First-principles data

crystal & space group & theory & remark & excess enthalpy over a mechanical mixture of P1 AgHg2I5 and P1 AgZn2I5 [meV/atom] \\
\hline
AgHgI5Zn & P1 & HSE06 & doubtful: it includes the strain energy of another functional's geometry & -5.400 \\